First-principles data

formula  case  theory  shortest distance from the molecule's S to the surface's Ti [Å]  net Bader charge of the adsorbed molecule [e]
clean TiN(100)  benzenethiol adsorbed, 1.16 nm² cell  r2SCAN+rVV10  2.71  -0.10